DFT results

* W2Ba3O9 (No. 167), substitutional Ga on the W site (Ga_W), 1 in 4: LDA theoretical max. energy gap near EF 2.882 eV, theoretical highest occupied to lowest unoccupied eigenvalue gap 0.326 eV
* Sr3MoO6 (R-3): RS-DDH theoretical max. energy gap near EF 4.862 eV, theoretical highest occupied to lowest unoccupied eigenvalue gap 4.862 eV
* NbRhAu (I4mm), (110) surface, 11.9 Å film: LDA density of states within about 0.2 eV of the Fermi energy 0.668 states/eV per atom
* AlGa4Co (No. 140): r2SCAN+rVV10 density of states within about 0.4 eV of the Fermi energy 0.370 states/eV per atom
* RuZr6S (No. 2): r2SCAN+SOC (remark: doubtful: it includes the strain energy of another functional's geometry) formation energy -0.5 eV/atom
* Cd3SSe2 (No. 186), (10-10) facet, 11.0 Å film: r2SCAN theoretical energy band gap 1.6 eV
* In4B4P2Sb3As3 (Fmm2): PBEsol density of states within about 0.4 eV of the Fermi energy 0.108 states/eV per atom, mixing energy relative to In2B2PSb3 and In2B2PAs3 in the P-4m2 structure -3.929 meV/atom
* CuIr2Sr2Si3 (No. 38), (010) facet, 10.5 Å film: r2SCAN+SOC (remark: doubtful: it includes the strain energy of another functional's geometry) surface formation energy 1.3 J m-2